TiPt₂S₂Se₄ (space group Cm), on the lattice of ZrPt2S2Se4
functional: r²SCAN+D3(BJ)
mean distance to the nearest neighbour: 2.446 Å
mean distance from the Ti site to its 6 nearest neighbours: 2.522 Å